N12 run on Ga4P2AsSb (space group P3m1) finished: ΔHf = -0.27 eV per atom
PBEsol run on ScCoNiGe2 (space group I-4m2) finished: ΔHf = -0.60 eV per atom
MACE-MPA-0 (machine-learned potential) run on CrPb (space group P21) (remark: doubtful) finished: ΔHf = 0.66 eV per atom
r²SCAN run on LiFeSe2 (space group I41/amd) (remark: doubtful: it includes the strain energy of another functional's geometry) finished: ΔHf = -0.60 eV per atom
HSE06 run on Ti3MoCo2Si2Ge (space group Imm2) (remark: doubtful: it includes the strain energy of another functional's geometry) finished: ΔHf = -0.61 eV per atom
r²SCAN run on MnNi5 (space group Cmmm) (remark: doubtful: it includes the strain energy of another functional's geometry) finished: ΔHf = -0.12 eV per atom
PET-MAD-S 1.6 (machine-learned potential) run on FrAgCu2S2 (space group C2/c), P-1 order (remark: doubtful: it relaxed to a cell whose proportions differ from the given one's by over 8%) finished: ΔHf = -0.56 eV per atom
MACE-MPA-0 (machine-learned potential) run on Fe5Pt4Ni (space group Pmmm) finished: ΔHf = -0.19 eV per atom
r²SCAN run on TaAsTe (space group Immm) finished: ΔHf = -0.38 eV per atom
SevenNet-0 (machine-learned potential) run on Sc4ZnCdGa2 (space group P4/mmm) finished: ΔHf = -0.51 eV per atom
MACE-MPA-0 (machine-learned potential) run on AgZnPS2O2 (space group C2) finished: ΔHf = -1.06 eV per atom
LAK run on GeSi2 (space group P-3m1) (remark: doubtful: it includes the strain energy of another functional's geometry) finished: ΔHf = 0.05 eV per atom